Calculated properties

ordered Sc1.5Al0.5N in P6_3/mmc | r2SCAN | γ (most stable face and termination): 1.38 J/m² | work function ϕ of the energetically favoured termination of the easiest-to-form crystal face: 3.09 eV